Simulation summary

1. Sr3Sn13 (Amm2): r2SCAN average atomic basin volume of strontium from Bader analysis 20.4 Å3, average atomic basin volume of tin from Bader analysis 31.7 Å3
2. MoNbS4 (P-6m2, #187): r2SCAN+rVV10 average atomic basin volume of niobium from Bader analysis 12.3 Å3, average atomic basin volume of molybdenum from Bader analysis 12.8 Å3, average atomic basin volume of sulfur from Bader analysis 21.8 Å3
3. BiSbSr2Zn (P21/m, #11): r2SCAN+rVV10 average atomic basin volume of strontium from Bader analysis 21.5 Å3, average atomic basin volume of zinc from Bader analysis 18.6 Å3, average atomic basin volume of bismuth from Bader analysis 47.9 Å3, average atomic basin volume of antimony from Bader analysis 53.1 Å3
4. W2FePt (I4/mmm): r2SCAN average atomic basin volume of tungsten from Bader analysis 14.5 Å3, average atomic basin volume of iron from Bader analysis 10.8 Å3, average atomic basin volume of platinum from Bader analysis 18.4 Å3
5. InO6RhTe (P-31c, #163): r2SCAN average atomic basin volume of indium from Bader analysis 11.9 Å3, average atomic basin volume of rhodium from Bader analysis 11.7 Å3, average atomic basin volume of tellurium from Bader analysis 8.6 Å3, average atomic basin volume of oxygen from Bader analysis 12.2 Å3
6. Fe3Pd6Au (P21/m): r2SCAN average atomic basin volume of iron from Bader analysis 10.8 Å3, average atomic basin volume of palladium from Bader analysis 16.1 Å3, average atomic basin volume of gold from Bader analysis 17.6 Å3
7. HfO7Si2Sr (P21/c, #14): r2SCAN average atomic basin volume of strontium from Bader analysis 17.6 Å3, average atomic basin volume of hafnium from Bader analysis 9.9 Å3, average atomic basin volume of silicon from Bader analysis 2.8 Å3, average atomic basin volume of oxygen from Bader analysis 16.1 Å3
8. Mg3NpN4 (I4/mmm): r2SCAN average atomic basin volume of magnesium from Bader analysis 4.9 Å3, average atomic basin volume of neptunium from Bader analysis 14.3 Å3, average atomic basin volume of nitrogen from Bader analysis 15.2 Å3
9. CsF6HgY (Imma, #74): r2SCAN average atomic basin volume of cesium from Bader analysis 41.5 Å3, average atomic basin volume of yttrium from Bader analysis 12.3 Å3, average atomic basin volume of mercury from Bader analysis 19.0 Å3, average atomic basin volume of fluorine from Bader analysis 17.8 Å3
10. C16H8F8I4S2 (P-1, #2): r2SCAN+rVV10 average atomic basin volume of carbon from Bader analysis 9.1 Å3, average atomic basin volume of hydrogen from Bader analysis 6.2 Å3, average atomic basin volume of sulfur from Bader analysis 23.5 Å3, average atomic basin volume of iodine from Bader analysis 42.2 Å3, average atomic basin volume of fluorine from Bader analysis 15.7 Å3
11. B2Dy2Na2O10Te (P21/c, #14): r2SCAN average atomic basin volume of sodium from Bader analysis 8.7 Å3, average atomic basin volume of dysprosium from Bader analysis 13.3 Å3, average atomic basin volume of boron from Bader analysis 1.5 Å3, average atomic basin volume of tellurium from Bader analysis 8.4 Å3, average atomic basin volume of oxygen from Bader analysis 14.9 Å3
12. Br4CsLiPb (P21/m, #11): r2SCAN+rVV10 average atomic basin volume of cesium from Bader analysis 39.9 Å3, average atomic basin volume of lithium from Bader analysis 3.5 Å3, average atomic basin volume of lead from Bader analysis 25.2 Å3, average atomic basin volume of bromine from Bader analysis 40.1 Å3
13. CaIrMgSn (Cmc21, #36): r2SCAN average atomic basin volume of calcium from Bader analysis 14.4 Å3, average atomic basin volume of magnesium from Bader analysis 7.4 Å3, average atomic basin volume of iridium from Bader analysis 34.5 Å3, average atomic basin volume of tin from Bader analysis 31.1 Å3
14. Ni6TiZn (P4/mmm, #123): r2SCAN average atomic basin volume of titanium from Bader analysis 8.8 Å3, average atomic basin volume of nickel from Bader analysis 11.7 Å3, average atomic basin volume of zinc from Bader analysis 10.5 Å3
15. C13H11Cl2NO4 (P-1, #2): r2SCAN+rVV10 average atomic basin volume of carbon from Bader analysis 9.1 Å3, average atomic basin volume of hydrogen from Bader analysis 5.4 Å3, average atomic basin volume of oxygen from Bader analysis 16.6 Å3, average atomic basin volume of nitrogen from Bader analysis 12.8 Å3, average atomic basin volume of chlorine from Bader analysis 28.1 Å3
16. C24H34Cl2N4NiO4P2S4 (P-1, #2): r2SCAN+rVV10 average atomic basin volume of nitrogen from Bader analysis 13.8 Å3, average atomic basin volume of hydrogen from Bader analysis 6.6 Å3, average atomic basin volume of nickel from Bader analysis 13.1 Å3, average atomic basin volume of carbon from Bader analysis 9.7 Å3, average atomic basin volume of phosphorus from Bader analysis 4.7 Å3, average atomic basin volume of oxygen from Bader analysis 14.0 Å3
17. Co2Fe5 (C2/m, #12): r2SCAN average atomic basin volume of iron from Bader analysis 11.4 Å3, average atomic basin volume of cobalt from Bader analysis 11.6 Å3
18. Ag2InO4Sc (P-3m1, #164): r2SCAN average atomic basin volume of silver from Bader analysis 20.7 Å3, average atomic basin volume of scandium from Bader analysis 8.5 Å3, average atomic basin volume of indium from Bader analysis 11.5 Å3, average atomic basin volume of oxygen from Bader analysis 13.2 Å3
19. Ni12P7U2 (P-6, #174): r2SCAN average atomic basin volume of uranium from Bader analysis 18.2 Å3, average atomic basin volume of nickel from Bader analysis 10.4 Å3, average atomic basin volume of phosphorus from Bader analysis 14.0 Å3
20. MgNpRb2S4 (P2/m, #10): r2SCAN+rVV10 average atomic basin volume of rubidium from Bader analysis 26.7 Å3, average atomic basin volume of magnesium from Bader analysis 6.2 Å3, average atomic basin volume of neptunium from Bader analysis 19.1 Å3, average atomic basin volume of sulfur from Bader analysis 32.0 Å3
21. PPtSc (P-6m2, #187): r2SCAN average atomic basin volume of scandium from Bader analysis 10.6 Å3, average atomic basin volume of platinum from Bader analysis 22.4 Å3, average atomic basin volume of phosphorus from Bader analysis 17.9 Å3
22. Al4BaMg8 (I4/mmm, #139): r2SCAN average atomic basin volume of barium from Bader analysis 29.1 Å3, average atomic basin volume of magnesium from Bader analysis 10.5 Å3, average atomic basin volume of aluminum from Bader analysis 42.1 Å3
23. Br2ILi2Na (Cmc21, #36): r2SCAN+rVV10 average atomic basin volume of sodium from Bader analysis 10.7 Å3, average atomic basin volume of lithium from Bader analysis 3.9 Å3, average atomic basin volume of iodine from Bader analysis 61.5 Å3, average atomic basin volume of bromine from Bader analysis 46.1 Å3
24. GaLa2Ru (P21/m, #11): r2SCAN average atomic basin volume of lanthanum from Bader analysis 25.2 Å3, average atomic basin volume of ruthenium from Bader analysis 26.8 Å3, average atomic basin volume of gallium from Bader analysis 25.5 Å3
25. Cl6Cs2MnTl2 (C2/m, #12): r2SCAN+U+rVV10 average atomic basin volume of cesium from Bader analysis 37.3 Å3, average atomic basin volume of thallium from Bader analysis 33.3 Å3, average atomic basin volume of manganese from Bader analysis 11.6 Å3, average atomic basin volume of chlorine from Bader analysis 32.4 Å3
26. CrTa5W4 (P4/mmm, #123): r2SCAN average atomic basin volume of tantalum from Bader analysis 15.1 Å3, average atomic basin volume of tungsten from Bader analysis 18.9 Å3, average atomic basin volume of chromium from Bader analysis 13.8 Å3
27. Y4CuTe2Se (P2/m): r2SCAN+rVV10 average atomic basin volume of yttrium from Bader analysis 16.9 Å3, average atomic basin volume of copper from Bader analysis 31.7 Å3, average atomic basin volume of tellurium from Bader analysis 39.6 Å3, average atomic basin volume of selenium from Bader analysis 32.0 Å3
28. Br12In4Ti3 (Cm, #8): r2SCAN+U+rVV10 average atomic basin volume of indium from Bader analysis 33.1 Å3, average atomic basin volume of titanium from Bader analysis 10.7 Å3, average atomic basin volume of bromine from Bader analysis 34.9 Å3
29. mercury(II) sulfide (HgS) (Pm-3n, #223): r2SCAN+rVV10 average atomic basin volume of mercury from Bader analysis 26.9 Å3, average atomic basin volume of sulfur from Bader analysis 28.2 Å3
30. FLaPo (P63/mmc, #194): r2SCAN average atomic basin volume of lanthanum from Bader analysis 21.3 Å3, average atomic basin volume of polonium from Bader analysis 42.2 Å3, average atomic basin volume of fluorine from Bader analysis 12.9 Å3
31. Ag7NbO24S6 (R-3, #148): r2SCAN average atomic basin volume of silver from Bader analysis 19.9 Å3, average atomic basin volume of niobium from Bader analysis 8.9 Å3, average atomic basin volume of sulfur from Bader analysis 3.6 Å3, average atomic basin volume of oxygen from Bader analysis 14.5 Å3
32. BaMg9Rh2 (I41/amd, #141): r2SCAN average atomic basin volume of barium from Bader analysis 30.9 Å3, average atomic basin volume of magnesium from Bader analysis 12.5 Å3, average atomic basin volume of rhodium from Bader analysis 62.2 Å3